At the PBE+D3(BJ) level, an atomically thin sheet of ordered HfSSe0.5Te0.5 [Pm, no. 6] (1 layer thick) shows a calculated electronic band gap of 0.0 eV.